DFT results

cubic Cu1 Hf3 (space group Pm-3m) was studied in optB88-vdW, where its ΔHf equals 0.1 eV per atom.
Within r2SCAN, trigonal Al2 Mg1 O6 Ti1 (space group P-3m1) is found to have a ΔHf of -3.2 eV per atom.
Within PET-OMat-S+D3(BJ) (machine-learned potential), monoclinic Ga8 Se3 Te5 (space group Pm) (Pm order with 36% unlike pairs) is found to have a ΔHf of -0.4 eV per atom.
tetragonal Ba2 Mo1 O8 W1 (space group I-4) was studied in PBEsol, where its ΔHf equals -2.7 eV per atom.
monoclinic Ag2 Cs3 K1 Sb2 (space group Pm) was studied in r2SCAN, where its ΔHf equals -0.5 eV per atom.
Within LDA, hexagonal Hf1 Te2 (space group P6_3mc) is found to have a ΔHf of -0.8 eV per atom.
Within BEEF-vdW, CaMn2O3 (space group Cmmm) (remark: doubtful: it includes the strain energy of another functional's geometry) is found to have a ΔHf of -1.9 eV per atom.
monoclinic Ni5 Ti1 (space group C2/m) was studied in r2SCAN, where its ΔHf equals -0.3 eV per atom.
Within PBEsol, monoclinic Ca2 La1 Nb1 O6 (space group C2/m) is found to have a ΔHf of -3.1 eV per atom.
Within r2SCAN, hexagonal Al1 Ir1 U1 (space group P-62m) (remark: doubtful: it includes the strain energy of another functional's geometry) is found to have a ΔHf of -0.8 eV per atom.
monoclinic Ge6 Pt1 S2 Se5 (space group C2/m) was studied in r2SCAN (remark: doubtful: it includes the strain energy of another functional's geometry), where its ΔHf equals -0.1 eV per atom.
orthorhombic As1 Ca1 Li2 P1 (space group Fmm2) (Fmm2 order) was studied in rev-vdW-DF2 (remark: doubtful: it includes the strain energy of another functional's geometry), where its ΔHf equals -0.9 eV per atom.
Within r²SCAN+rVV10, tetragonal Cr1 Mo1 Ti2 (space group P4/mmm) (remark: doubtful: it includes the strain energy of another functional's geometry) is found to have a ΔHf of 0.0 eV per atom.
orthorhombic Ca2 Mn1 Se3 (space group Cmcm) (spins ferromagnetic) was studied in PBEsol, where its ΔHf equals -1.4 eV per atom.
hexagonal Na1 Nb1 O2 (space group P-6m2) was studied in r2SCAN, where its ΔHf equals -2.4 eV per atom.
Within PET-MAD-S 1.6 (machine-learned potential), monoclinic Cd2 S1 Se3 Sn1 (space group Cm) is found to have a ΔHf of -0.6 eV per atom.
Within PET-MAD-S 1.6 (machine-learned potential), tetragonal Hf6 Ta1 (space group I4/mmm) is found to have a ΔHf of 0.1 eV per atom.
Within OFR2, tetragonal C1 Cd2 La1 Os2 (space group P4/mmm) is found to have a ΔHf of 0.1 eV per atom.
Within PBEsol, tetragonal Co4 Cu1 In3 (space group P4/mmm) is found to have a ΔHf of 0.2 eV per atom.
Nb3Mo2CrC2N4 (space group Cm) was studied in MACE-MPA-0 (machine-learned potential), where its ΔHf equals -0.5 eV per atom.
orthorhombic Mn1 Sc2 Ta1 (space group Imm2) was studied in PET-OMat-S (machine-learned potential), where its ΔHf equals 0.0 eV per atom.
Within PBEsol, AuIn (space group P21/m) is found to have a ΔHf of -0.2 eV per atom. In the lab, AuIn (phase not stated) shows a formation enthalpy of -10.8 kcal/mol (298.15 K).
FeCo3Ni3 (space group I4mm) was studied in HSE06, where its ΔHf equals -0.1 eV per atom.
rhombohedral Ag1 Al2 Cu1 Hg4 (space group R-3m) was studied in AM05 (remark: doubtful: it includes the strain energy of another functional's geometry), where its ΔHf equals 0.0 eV per atom.